Calculated properties

At the r2SCAN ΔSCF on r2SCAN+rVV10 geometries level, a C atom (bonded to N and 3 C; one of 2 alike) of intact adsorbed W(NtBu)2(NMe2)2 on amorphous Al₂O₃ surface with OH at an areal density of 7.2 nm⁻² (θ = 0.45 nm⁻²) (remark: its lab check passed, but had no case like this; one small patch, and a learned potential made the glass; the surface is metastable, as it has a lower form; at best metastable, as a reacted form is lower) shows a BE(C 1s) relative to E_vac of the surface prior to adsorption (single-line experimental calibration) of 291.08 eV. At the HSE06 ΔSCF on r2SCAN+rVV10 geometries level, a C atom (bonded to 3 H and N; one of 4 alike) of intact adsorbed SiH2(NMe2)2 on amorphous HfO₂ surface with OH at an areal density of 6.7 nm⁻² (θ = 0.84 nm⁻²) (remark: its lab check passed, but had no case like this; one small patch, and a learned potential made the glass) shows a BE(C 1s) relative to E_vac of the surface prior to adsorption (single-line experimental calibration) of 290.18 eV.